With r²SCAN, we obtain for the point defect Pb$_{\mathrm{Zn}}$ (site 1 of 2) in 4H-ZnS (1 out of 16) a substitution energy of 2.28 eV.